Computed values

Q: What does PET-MAD-S 1.6 (machine-learned potential) give for C1 N1 Ta1 W1 [Cm]?
A: The B0 is 285 GPa.

Q: What does rev-vdW-DF2 give for stage-2 LiC12?
A: The density of states N(E) averaged over approximately EF ± 0.4 eV is 0.126 states/eV per atom.

Q: What does GLLB-SC give for Ge2 N4 Zr1 [R3m] (remark: doubtful)?
A: The directionally averaged hole effective mass (harmonic mean) is 0.646 mₑ.

Task: estimate the rSCAN result for γ-TiCu.
Answer: total density of states (TDOS) at EF 0.571 states/eV per atom and average electron speed at the Fermi level 3.901 10⁵ m/s

Q: What does PBE give for Si9 Sn5 [R3m] (ε_[11-20] = +1.2%, uniaxial)?
A: The cell parameter along the c axis is 71.47 Å, the density ρ is 3.885 g/cm^3, the nearest-neighbor distance averaged over all atoms is 2.476 Å, the minimum first-shell coordination distance d_min of Si is 2.352 Å, the maximum first-shell Si–neighbour separation r_max is 2.631 Å and the avg. transverse strain εT is -0.273 %.

Task: estimate the MACE-MPA-0 (machine-learned potential) result for Al1 As1 In2 P2 [Imm2] (ε_[010] = -1%, uniaxial).
Answer: V/N 25 Å³ per atom

Q: What does r2SCAN give for CsNO [Amm2]?
A: The V/N is 21 Å³ per atom.

Q: What does PET-OMat-S (machine-learned potential) give for a sheet of WS2 (+3.2% uniaxial strain in its plane, at right angles to a shortest lattice vector, other dimensions held)?
A: The energy relative to the unstrained structure is 11.93 meV per atom and the 2D uniaxial stress σ (positive in tension) is 4.030 N/m.

Q: What does PBEsol give for Cr1 Hf1 N4 Ti2 [Pmmm] (+1% (001) biaxial strain)?
A: The net spin moment is 0.2 μB/atom.

Task: estimate the PET-OMat-S+D3(BJ) (machine-learned potential) result for TiSiC2 [P63mc].
Answer: ΔEf -0.1 eV atom⁻¹

Q: What does PBEsol give for Au5 Ni3 [P4mm]?
A: The computed energy gap is 0.0 eV.

Q: What does HSE06@PBE give for Al1 B1 In2 N4 [Cm]?
A: The computed energy gap is 1.8 eV.

Task: estimate the r2SCAN+rVV10 result for Li12 O11 S1 Sc4 [Amm2].
Answer: V/N 12 Å³ per atom

Task: estimate the PBEsol result for ScCl3 (scandium(III) chloride) [P6_3/m].
Answer: lowest zone-center optical phonon frequency (negative if imaginary) 41.51 cm-1, mean clamped-ion dielectric constant 3.319, directionally averaged long-wavelength refractive index 1.822 and Δn (ne − no) 0.364

Q: What does RPBE give for ordered In0.5GaAl0.5O3 [Cm] (remark: doubtful: it includes the strain energy of another functional's geometry)?
A: The ΔEf is -1.9 eV atom⁻¹.

Q: What does GW (G0W0 from PBE) give for Ga2 S2 Se1 [Imm2] (-1.2% (100) biaxial strain)?
A: The computed energy gap is 1.6 eV.

Task: estimate the PBEsol result for Au1 Mn3 Zn2 [P-3m1].
Answer: V/N 14 Å³ per atom

Q: What does PBEsol give for CsCl-type TaMo?
A: The V/N is 16 Å³ per atom.

Q: What does LAK give for ordered PbSn0.5Ge0.5 [P-4m2] (ε_[110] = -2%, uniaxial)?
A: The V/N is 38 Å³ per atom.

Q: What does PBEsol give for Mn3 Na2 O8 V1 [R-3m] (under an applied pressure of 8 GPa)?
A: The lattice parameter along the a axis is 5.831 Å, the cell parameter along the c axis is 14.47 Å, the density ρ is 4.557 g/cm^3, the nearest-neighbor distance averaged over all atoms is 1.942 Å, the minimum first-shell coordination distance d_min of V is 1.946 Å and the maximum first-shell V–neighbour separation r_max is 1.946 Å.

Task: estimate the SevenNet-0 (machine-learned potential) result for Fe2 Pt3 [R-3m] (-1.5% (0001) biaxial strain).
Answer: V/N 13 Å³ per atom

Task: estimate the PBEsol result for HfTa3O8 [R-3] (at 1.5 GPa).
Answer: V/N 11 Å³ per atom

Q: What does LDA give for Pd1 Se1 Te1 [P3m1]?
A: The V/N is 21 Å³ per atom.

Q: What does LDA give for Ag2 Al1 Co1 [P3m1] (remark: doubtful)?
A: The net spin moment is 0.3 μB/atom.